weberite-type O7TaY3 (C2221, #20), (011) face by DFT (r2SCAN) -> surface formation energy 0.94 J/m^2
triclinic Gd8Lu7O24V (P-1, #2) by hybrid DFT (HSE06) -> computed band gap 3.24 eV